Calculated properties

compound & case & method & remark & distance between the attacked Zr and the leaving O [Å] & distance between the attacked Zr and the O of the molecule [Å] & distance between the attacking molecule's oxygen and the transferring hydrogen [Å] & O···H distance (leaving atom to transferred atom) [Å] \\
\hline
a-ZrSiO4 & reaction Zr-O + H2O → Zr-OH + H-O of one molecule with one Zr-O bond, product state at one 2.07 Å bond chosen for a low-energy transition state, attacked Zr bonded to 5 O, leaving O bonded to 3 Zr at 99° and 155° to that bond & r²SCAN+rVV10 & a learned potential made the glass; other bonds change too; the attacked bond doesn't fully break & 2.22 & 2.20 & 2.07 & 0.98 \\
a-ZrO2 & reaction Zr-O + H2O → Zr-OH + H-O of one molecule with one Zr-O bond, in the final state, for one site chosen for a low-lying TS (bond length 1.99 Å, attacked Zr neighbors: 6 O, leaving O neighbors: 2 Zr, Zr–O–Zr angle: 119°) & r²SCAN+rVV10 & a learned potential made the glass; other bonds change too; the attacked bond doesn't fully break & 2.23 & 2.17 & 1.76 & 0.99 \\